Simulation summary

PBEsol gives rocksalt lanthanum monoarsenide a B_0 of 72 GPa. When it is measured, the bulk modulus is 92 GPa.
PBEsol predicts that Y2Sc3In2N7 (R3m) ((0001) biaxial strain, ε = -0.5%) has a harmonic average of the effective mass of holes over crystal directions of 0.422 mₑ, an E_strain of 0.897 meV/atom and an average in-plane normal stress (+ tensile, − compressive) of -2.134 GPa.
PET-MAD-S 1.6 (machine-learned potential) predicts that MgRh6P4 (P-6m2) ((0001) biaxial strain, ε = +1%) has an E_strain of 2.235 meV/atom and an average in-plane normal stress (+ tensile, − compressive) of 2.547 GPa.
GFN1-xTB (tight binding) predicts that a 2D form of W2S3Se (ε_biax = +3% in plane) has an E_strain of 21.52 meV/atom and an avg. in-plane σ_2D (tension > 0) of 3.613 N/m.
PBE predicts that TaV2MoO6 (R3) (+1% strain along the [0001] axis, no transverse cell relaxation) has a calculated VBM–CBM gap of 0.00 eV.
PBE+D3(BJ) gives 1T-TaS2 (P-3m1) (-0.5% uniaxial strain along [1-100]) a density of states within about 0.2 eV of the Fermi energy of 0.461 states/eV per atom, a mean carrier speed at the Fermi energy of 5.637 10⁵ m/s, an E_strain of 0.224 meV/atom and an applied uniaxial stress (σ > 0 for tension) of -0.875 GPa.
PBEsol predicts that SrSn2As2 (R-3m) ((0001) biaxial strain, ε = -1.6%) has an ε_zz (z normal to the (0001) plane) of 1.509 %.
PBE gives Tm3CoGe3 (Cmcm) a mean atomic volume of 19.9 A^3/atom.
SevenNet-0+D3(BJ) (machine-learned potential) gives Lu2GaAlO6 (R3) a formation enthalpy of -3.06 eV/atom.
PBEsol gives a 2D form of NbWS4 (-2% in-plane uniaxial strain perpendicular to the shortest lattice vector) a density of states within about 0.2 eV of the Fermi energy of 0.466 states/eV per atom, an E_strain of 4.587 meV/atom and a uniaxial membrane stress (negative in compression) of -2.413 N/m.
PBE gives PbZn5S6 (P3m1) a harmonic average of the effective mass of holes over crystal directions of 0.556 mₑ.
PBE+D4 predicts that rhombohedral arsenic has a calculated VBM–CBM gap of 0.00 eV. Measurements on As (grey amorphous) find a band gap of 1.2 eV (300 K).
r2SCAN gives SnSi2Ge3 (Cc) (-1.5% biaxial strain in the (001) plane) a harmonic average of the effective mass of holes over crystal directions of 0.132 mₑ, an E_strain of 6.375 meV/atom and an average in-plane normal stress (+ tensile, − compressive) of -2.862 GPa.
PET-OMat-S (machine-learned potential) predicts that Ba3ZrTi2O9 (Pmm2) (+3.38% shear strain between [010] and [100]) has an E_strain of 1.343 meV/atom and a shear stress component of 3.311 GPa.
EAM (force field) predicts that CoFe (Pm-3m) (+1% uniaxial strain along [111]) has an E_strain of 1.069 meV/atom and an applied uniaxial stress (σ > 0 for tension) of 2.958 GPa.
PBEsol gives GaAl6N7 (R3m) ((0001) biaxial strain, ε = -0.5%) a harmonic average of the effective mass of holes over crystal directions of 0.719 mₑ, an E_strain of 0.861 meV/atom and an average in-plane normal stress (+ tensile, − compressive) of -2.476 GPa.